compound & symmetry & system & method & remark & result \\
\hline
amorphous In-Ga mixed oxide with a molar In-to-Ga ratio of 3:1 & - & O atom (bonded to 3 In and 1 Ga; to 2 In and 2 Ga without the defect; 3.52 Å from the defect) at an O vacancy (charge +2; the missing O was bonded to 2 In and 2 Ga; nearest metals Ga at 2.3 Å, In at 2.3 Å, Ga at 2.4 Å, In at 2.6 Å and Ga at 3.4 Å) & DFT-r2SCAN & not checked against measurements; a learned potential made the glass; includes a lasting rearrangement of the glass; without the cell's charged background, about 0.2 eV higher per unit of positive charge; with the core hole its sign may differ & initial-state contribution to the O 1s binding energy shift from the average over O atoms in the defect-free film 0.24 eV; initial-state contribution to the O 1s binding energy shift, referenced to the same atom with no defect present -0.01 eV \\
amorphous In-Zn mixed oxide with a molar In-to-Zn ratio of 1:2 & - & In atom (bonded to 6 O at 2.00 to 2.48 Å), quenched, defect-free, sample ID 6 & LAK on r2SCAN geometries & such values missed their lab check, which had only other elements; a learned potential made the glass & ¹¹⁵In quadrupolar coupling constant C_Q -338 MHz \\
amorphous In-Ga-Zn-O (In:Ga:Zn = 2:3:1) & - & O atom (neighbours Zn at 1.93 Å (which has 4 O), Ga at 2.01 Å (5 O), Ga at 2.09 Å (5 O), In at 2.16 Å (5 O); 2.53 Å from the defect) at an O vacancy holding one H (charge +1; as H on metal; the missing O was bonded to 2 In, 1 Ga and 1 Zn; nearest metals Ga at 2.1 Å, In at 2.2 Å, Zn at 2.3 Å, In at 2.9 Å and Ga at 3.5 Å) & r2SCAN ΔSCF & not checked against measurements; a learned potential made the glass; without the cell's charged background, about 0.2 eV higher per unit of positive charge & O 1s core-level shift (CLS) from the mean O binding energy in the pristine film 0.29 eV \\
cubic Sc$_{2}$O$_{3}$ & Ia$\bar{3}$, #206 & substitutional N on the O site adjacent to substitutional Al on the Sc site, global-minimum configuration found for each charge state & DD-r2SCAN & the supercell may bias an open shell's anisotropy; not checked against measurements & lowest diagonal component of the elastic dipole tensor in its principal axes, for charge state +2 and a Fermi level at the valence band edge (positive if it swells the crystal) -8.9 eV; intermediate principal value of the force dipole tensor (elastic dipole, positive for dilation of the crystal) in the +2 charge state, E$_{F}$ at the valence band top -1.1 eV; P$_{max}$(q = +2, E$_{F}$ = E$_{VBM}$), largest eigenvalue of the elastic dipole tensor (positive = expansion) 7.0 eV \\
bare monoclinic WO3(001) & - & ordered monolayer of the phosphonic acid C11H26NO3P (R-PO(OH)2 → RPO3H* + H*, R = 11-aminoundecyl, H* on a surface anion) & r2SCAN+rVV10 on rev-vdW-DF2 geometries & not checked against measurements; a small difference, which magnifies errors; at one density or more, protons moved, so the layer isn't quite the equation's product & incremental reaction energy per added molecule (1.84 → 3.69 nm⁻², negative if exothermic) -3.0 eV \\
rutile SnO2 & P42/mnm & Sb on Sn's site next to a vacancy of Sn, in its lowest form at each charge & DD-r2SCAN & not checked against measurements & trace of the relaxation volume tensor for q = -3, E$_{F}$ at the VBM 5.6 Å3; defect relaxation volume in charge state -3 at E$_{F}$ = E$_{CBM}$ -20.2 Å3; ∂E^f/∂ε$_{biax}$, (001) plane, tensile ε > 0, q = -3, E$_{F}$ = VBM -137 meV/%; rate of change of formation energy with axial tensile strain, stress applied along [100] only, charge -3, electron chemical potential at the valence band maximum -27 meV/% \\
aqueous cleavage of the Si-O bond of Si(OH)-O at a corner of the cube Si8O12, whose other corners bear H (a cluster model of SiO2) by HF2⁻ & - & extra explicit waters: 3, etchant: 1 M, mechanism: associative & r2SCAN-D4/SMD//B3LYP-D4 & this method missed its lab check; the change with temperature is unreliable & log10 k (Eyring, per bond, k in s⁻¹, 80 °C, 1 M etchant) 4.1 \\
GaSb-I & - & H at an interstitial site adjacent to a vacant Ga site, charge -2, C3v symmetry, local vibrational mode: the highest of 2, mainly a stretch of Sb-H & HSE06 at r2SCAN's lattice & - & harmonic wavenumber for a supercell of 64 lattice sites with single-k-point sampling 1893 cm^-1 \\
adsorbed CH$_{3}$CH$_{2}$I → adsorbed CH$_{3}$CHI + adsorbed H on Rh(111) bearing 2.5 Me-amd ligands per nm² & - & 1.57 nm² cell, Me-amd: N,N'-dimethylacetamidinate & harmonic transition-state theory on rev-vdW-DF2 & this method missed its lab check on clean surfaces' barriers; the barrier may be too high, as the path starts above the reactants' lowest state; any barrier to entering the layer is left out & log10 of the reactive uptake coefficient at 300 °C, excluding site blocking by the layer -4.6 \\
zincblende GaP & - & P on the Ga site, charge +1, spin 1/2, about C3v symmetry, nucleus: P with 1 P at 2.25 Å and 3 Ga at 2.39 to 2.43 Å, 3.92 Å from the atom with the most spin, mean of 3 alike & DFT-HSE06 & - & Voronoi spin population of the atom 0.059 electrons; s-orbital spin population in the atom's PAW sphere 0.002 electrons; net p-electron spin within the atom's projector augmented-wave sphere 0.023 electrons; d-orbital spin population in the atom's PAW sphere 0.003 electrons \\
wurtzite ZnO & P63mc & vacancy of O next to a vacancy of Zn, net spin 1 μB at charge +1 and 0 μB at charge 0 & HISS & such values missed their lab check & reorganisation energy λ for q = +1, starting at the q = 0 equilibrium geometry 0.92 eV; S$_{HR}$ in charge state +1, from the geometry of charge state 0 30; effective phonon frequency ħΩ for charge state +1 in the +1/0 configuration coordinate diagram 27 meV; reorganisation energy λ for q = 0, starting at the q = +1 equilibrium geometry 1.09 eV; S$_{HR}$ in charge state 0, from the geometry of charge state +1 30; effective phonon frequency ħΩ for charge state 0 in the +1/0 configuration coordinate diagram 32 meV \\
lone Zn ad-atom on Ag(100) & - & - & transition-state theory on r2SCAN+rVV10 & this method missed its lab check on barriers & single-path hopping rate in the most favorable direction at 25 °C 2.2e+06 s⁻¹; single-path hopping rate in the most favorable direction at 100 °C 4.1e+07 s⁻¹; single-path hopping rate in the most favorable direction at 250 °C 1.1e+09 s⁻¹; single-path hopping rate in the most favorable direction at 400 °C 7.2e+09 s⁻¹ \\
amorphous Si$_{3}$N$_{4}$ substrate covered with NH$_{2}$ at 4.3 per nm² and NH at 4.3 per nm² & - & etch step (*N)2(*NH)SiF + HF(g) + NH3(g) → (*N)2SiF2 + *NH2 + NH3(g) (HF breaking the Si-N back bond (to *NH), with NH3 as the proton's relay), 1.16 nm² slab cell, reaction at the Si with starting bonds of 1.61 Å to F and 1.70, 1.78 and 1.82 Å to N, of which the 1.70 Å one is cleaved & r2SCAN+rVV10 & this method missed its lab check on barriers; a barrierless path may exist; a higher saddle may lie on the way; its edge-sharing tetrahedra may be unusually reactive; one patch of a glass that a learned potential made; one site of one small amorphous model; other bonds change too; the saddle covers only a later part of the step; the saddle may be that of another motion; the surface is metastable, as it has a lower form & activation energy barrier with the start of the path taken as zero 4.25 eV; E(TS) − E(separated reactants) 1.06 eV; ΔE$_{overall}$ (maximum of later-state minus earlier-state energy, incl. desorption) 4.34 eV \\
amorphous In-Ga mixed oxide with a molar In-to-Ga ratio of 2:1 & - & In atom (bonded to 6 O; 3.81 Å from the defect) at interstitial H (charge -1; as a hydroxyl; nearest metals Ga at 2.5 Å, In at 2.6 Å, In at 2.7 Å, Ga at 2.8 Å and In at 3.5 Å) & DFT-r2SCAN & such values missed their lab check, which had only other elements; a learned potential made the glass; it may ionize in a larger cell; metals trap two of the electrons, and in HSE06 such forms are almost never as stable as charge +1 & ¹¹⁵In quadrupolar coupling constant C_Q -198 MHz; asymmetry η$_{Q}$ of the quadrupole coupling tensor 0.76 \\
a-Al$_{2}$O$_{3}$-coated a-InGa$_{3}$Zn$_{2}$O$_{8}$ & - & O atom (bonded to 2 Ga at 1.79 to 1.93 Å and 1 In at 2.15 Å; 4.6 Å from the defect's centre; 4.6 Å into the amorphous InGa3Zn2O8 from the interface) at an O vacancy (charge 0; 6.5 Å into the amorphous InGa3Zn2O8 from the interface) in a stack & PBEsol ΔSCF on HSE06 geometries & atoms' shifts narrowly missed their lab check; one small model of the interface & final-state contribution to the O 1s core-level shift relative to the same atom without the defect 0.13 eV \\
amorphous In-Ga-Zn-O (In:Ga:Zn = 3:1:1) & - & In atom (bonded to 6 O; 3.59 Å from the defect) at an O vacancy (charge 0; the missing O was bonded to 2 In, 1 Ga and 1 Zn; nearest metals Ga at 1.4 Å, In at 2.0 Å, In at 2.2 Å, Zn at 2.6 Å and Ga at 3.2 Å) & DFT-r2SCAN & such values missed their lab check, which had only other elements; a learned potential made the glass; it may ionize in a larger cell & ¹¹⁵In quadrupolar coupling constant C_Q 270 MHz; asymmetry η$_{Q}$ of the quadrupole coupling tensor 0.89 \\